Calculated properties

GGA-PBEsol predicts that a neutral Ni monovacancy in Ni$_{2}$H (P$\bar{3}$m1, no. 164) (27 atoms/cell) (remark: doubtful) has a net spin moment of the cell of 2.559 μB.
PET-OMat-S+D3(BJ) (machine-learned potential) gives ZnCd$_{3}$SSe$_{3}$ (Amm2, no. 38) a shear modulus (Hill average) of 17.01 GPa, a Young's modulus (Hill average) of 46.14 GPa, a Poisson's ratio (Hill average) of 0.356, a longitudinal speed of sound in a polycrystal of 3.782 km/s, a transverse speed of sound in a polycrystal of 1.788 km/s and an elastic Debye temperature of 201.7 K.
PET-MAD-S 1.6 (machine-learned potential) predicts that BaAu3Si (P4/nmm) has a shear modulus (Hill average) of 25.50 GPa, a Young's modulus (Hill average) of 68.37 GPa, an elastic constant C11 of 90.52 GPa, an elastic constant C12 of 51.44 GPa, an elastic constant C13 of 65.95 GPa and an elastic constant C33 of 106.4 GPa.
r²SCAN gives a neutral In monovacancy (site 1 of 2) in In$_{3}$Zr (I4/mmm, no. 139) (36 atoms/cell) a density of states within about 0.4 eV of the Fermi level of 0.454 states/eV per atom.
r²SCAN+D3(BJ) predicts that a neutral S monovacancy (site 8 of 8) in a sheet of TiZr$_{2}$HfS$_{8}$ (vs. pure elements, 36 atoms/cell) (remark: doubtful: it includes the strain energy of another functional's geometry) has a defect formation energy of 3.04 eV.
EAM (force field) predicts that Ti4MoCo3 (P4/mmm) has a bulk modulus of 136 GPa.
GGA-PBEsol predicts that Al$_{2}$AuAg (P$\bar{1}$, no. 2) has a density of states within about 0.4 eV of the Fermi level of 0.219 states/eV per atom.
r²SCAN+rVV10 predicts that the (110) surface of MnCr$_{2}$V (F$\bar{4}$3m, no. 216) (8.0-Å-thick slab) (remark: doubtful) has a calculated band gap of 0.00 eV.
BEEF-vdW predicts that the (001) surface of TiZrGe (I4/mmm, no. 139) (14.8-Å-thick slab) (remark: doubtful: it includes the strain energy of another functional's geometry) has a surface energy of 1.75 J/m2.
PET-OMat-S (machine-learned potential) gives Sc$_{4}$Si$_{2}$TeSe (P2/m, no. 10) an energy of mixing from Sc2SiTe and Sc2SiSe in the R-3m structure of 16.17 meV/atom.
AM05 gives a neutral O monovacancy (site 1 of 2) in lithium metatitanate (C2/c, no. 15) (36 atoms/cell) (remark: doubtful: the moment doesn't fit the electron count, so bands are partly filled on this k-mesh) a calculated widest gap near the Fermi level of 2.311 eV and a calculated gap between filled and empty levels of 0.000 eV.
r²SCAN gives Cu at the Rh position in GaRh$_{2}$V (P4/mmm, no. 123) (1 of 16 replaced) a lattice constant a of 2.794 Å, a lattice constant c of 6.888 Å, a mean distance from the doped site to its 12 nearest neighbours of 2.685 Å and a change in volume per atom of -0.212 %.
HSE predicts that the (110) surface of Ti$_{3}$Pb$_{2}$O$_{8}$ (C2/m, no. 12) (5.3-Å-thick slab) has a calculated smallest direct gap of 4.331 eV.
SevenNet-0 (machine-learned potential) gives NiPdSi$_{2}$ (P2$_{1}$/m, no. 11) a shear modulus (Hill average) of 35.80 GPa, a Young's modulus (Hill average) of 99.76 GPa, a highest zone-centre vibration of the computed cell of 349.0 cm⁻¹, a Poisson's ratio (Hill average) of 0.393, a longitudinal speed of sound in a polycrystal of 5.520 km/s and a transverse speed of sound in a polycrystal of 2.314 km/s.
HSE predicts that gallium niobate (P2/c, no. 13) has a calculated smallest direct gap of 4.897 eV.
GGA-PBEsol predicts that TcCoSr2O6 (I4/m) (remark: not the ground state; without LO-TO splitting) has a top optical phonon of 704 cm-1.